We ran r²SCAN+rVV10 on rescaled r²SCAN geometries on an I interstitial in Ni$_{3}$Si (trinickel silicide) (space group Pm$\bar{3}$m) (I takes a site of Si and pushes that atom out, under 1 bar of I2, if no compound forms) (remark: not checked against measurements; the lowest interstitial has a host atom off its site, which may take a high barrier to reach; the whole cell distorts with the interstitial, so it may depend much on the cell's size; the small cell strains the interstitial, raising its energy) and found that its log10 of the iodine solubility (atoms per host atom) at 100 °C is -109.5, its log10 of the iodine solubility (atoms per host atom) at 400 °C is -62.3 and its log10 of the iodine solubility (atoms per host atom) at 800 °C is -40.3. When interstitial I in NiAl (space group Pm-3m) (I takes a site of Al and pushes that atom out, under 1 bar each of HI and H2, if no compound forms) is calculated with r²SCAN+rVV10 on rescaled r²SCAN geometries (remark: not checked against measurements; the lowest interstitial has a host atom off its site, which may take a high barrier to reach; the small cell strains the interstitial, raising its energy), the log10 of the iodine solubility (atoms per host atom) at 100 °C is -137.8, the log10 of the iodine solubility (atoms per host atom) at 400 °C is -78.0 and the log10 of the iodine solubility (atoms per host atom) at 800 °C is -50.2. When interstitial I in TiSi2 (space group Cmcm) (I takes a site of Si and pushes that atom out, under 1 bar of I2, if no compound forms) is calculated with r²SCAN+rVV10 on rescaled r²SCAN geometries (remark: not checked against measurements; the lowest interstitial has a host atom off its site, which may take a high barrier to reach; the small cell strains the interstitial, raising its energy), the log10 of the iodine solubility (atoms per host atom) at 100 °C is -121.1, the log10 of the iodine solubility (atoms per host atom) at 400 °C is -69.4 and the log10 of the iodine solubility (atoms per host atom) at 800 °C is -45.4.